{"formula": "rhombohedral Mg₅SSeTe₃", "sg": "No. 160", "case": "+2.4% strain along [11̄00], no Poisson relaxation", "xc": "r²SCAN", "harmonic mean of the directional hole effective masses [m₀]": 0.556, "E(ε) − E(0) [meV/atom]": 3.471, "uniaxial stress (tension positive) [GPa]": 1.559}
{"formula": "rhombohedral Ga₃Al₅PAs₇", "sg": "No. 160", "case": "pressurized to 1.5 GPa", "xc": "PBEsol", "harmonic mean of the directional hole effective masses [m₀]": 0.216}
{"formula": "Zn2TiTe4", "sg": "I-42m", "xc": "LDA", "remark": "doubtful: the gap is so narrow that the bands may be inverted", "harmonic mean of the directional hole effective masses [m₀]": 0.451}
{"formula": "tetragonal RbMgCuTe₂", "sg": "No. 119", "xc": "TM", "remark": "doubtful", "harmonic mean of the directional hole effective masses [m₀]": 0.529}
{"formula": "Mg4Pb4Te3SSe4", "sg": "P1", "xc": "GLLB-SC", "harmonic mean of the directional hole effective masses [m₀]": 0.503}
{"formula": "triclinic C₄H₄Cl₂", "sg": "No. 2", "xc": "r2SCAN+D4", "harmonic mean of the directional hole effective masses [m₀]": 3.457}
{"formula": "C32H34N2O2S2", "sg": "P-1", "xc": "rVV10", "remark": "doubtful: the cell isn't fully relaxed", "harmonic mean of the directional hole effective masses [m₀]": 7.313}
{"formula": "tetragonal Cd₅OSe₄", "sg": "No. 119", "xc": "mTASK", "harmonic mean of the directional hole effective masses [m₀]": 0.397}
{"formula": "monoclinic CI₃F₃Si", "sg": "No. 12", "xc": "r2SCAN+D3(BJ)", "harmonic mean of the directional hole effective masses [m₀]": 1.673}
{"formula": "SO3", "sg": "P21/c", "case": "+2.25% shear strain between [001] and [010]", "xc": "r2SCAN+D3(BJ)", "harmonic mean of the directional hole effective masses [m₀]": 3.486, "median of the optical transition energies [eV]": 11.61, "E(ε) − E(0) [meV/atom]": 0.196, "stress in shear [GPa]": 0.232}
{"formula": "orthorhombic CuC₂N₃", "sg": "No. 63", "xc": "TASK", "remark": "doubtful", "harmonic mean of the directional hole effective masses [m₀]": 1.004}
{"formula": "orthorhombic SO₂", "sg": "No. 41", "case": "pressurized to 1.5 GPa", "xc": "LDA", "harmonic mean of the directional hole effective masses [m₀]": 1.354}
{"formula": "rhombohedral Ag₂TiBr₆", "sg": "No. 148", "xc": "SCAN+rVV10", "remark": "doubtful", "harmonic mean of the directional hole effective masses [m₀]": 1.867}
{"formula": "C4Br4S3", "sg": "P-1", "case": "+0.75% biaxial strain in the (010) plane", "xc": "r2SCAN+D3(BJ)", "remark": "doubtful", "harmonic mean of the directional hole effective masses [m₀]": 2.797}
{"formula": "monoclinic Pb₃Ti₂SnO₉", "sg": "No. 8", "case": "-4.5% strain along [001], no Poisson relaxation", "xc": "revTPSS", "harmonic mean of the directional hole effective masses [m₀]": 0.535}
{"formula": "cubic HfMnIrGe", "sg": "No. 216", "xc": "r²SCAN", "harmonic mean of the directional hole effective masses [m₀]": 0.282, "Hill shear modulus [GPa]": 91.13, "E_Hill [GPa]": 240.3, "elastic stiffness constant C11 [GPa]": 355.6, "elastic stiffness constant C12 [GPa]": 153.3}